Simulation summary

Crystal & Case & Method & Remark & Result \\
\hline
non-crystalline In-Zn oxide of metal composition In:Zn = 1:1 & In atom (bonded to 5 O; to 6 O without the defect; 2.38 Å from the defect) at an O vacancy (charge +2; the missing O was bonded to 3 In and 1 Zn; nearest metals Zn at 2.1 Å, In at 2.4 Å, In at 2.6 Å, In at 2.7 Å and Zn at 2.8 Å) & DFT-r2SCAN & not checked against measurements; a learned potential made the glass; without the cell's charged background, about 0.2 eV higher per unit of positive charge; with the core hole its sign may differ & initial-state In 1s core-level binding energy shift relative to the In average in the defect-free film 0.16 eV; initial-state In 1s core-level shift (CLS) from the same atom's binding energy in the pristine structure 0.05 eV \\
aqueous conversion of [Ge(C3H3O4)(OH)3] (tetrahedral, singlet, ligand bound by 1 carboxyl O, protonated at carboxyl O) to [Ge(C3H2O4)(OH)2(H2O)2] (octahedral, singlet, ligand bound by 2 carboxyl O) & balanced by liquid water; ligand, in any protonation state: malonate & r2SCAN-D4/SMD//B3LYP-D4 with no outer waters & not checked against measurements & ΔG° at 25 °C 15.7 kJ mol⁻¹ \\
dissociation of adsorbed cyclo[CH$_2$CH$_2$CHCHCH] into adsorbed CpH and H on the Al/Co-terminated CoAl(110) surface & - & rev-vdW-DF2 & this method missed its lab check & energy barrier for the surface reaction from the adsorbed initial state 0.37 eV \\
c-CH$_2$CHCHCHCHCHCHCH/Cu(111) & - & r2SCAN+rVV10//rev-vdW-DF2 & the same calculation in rev-vdW-DF2 missed its lab check & E$_{form}$ using CH$_4$ gas and H$_2$ gas as references 9.29 eV \\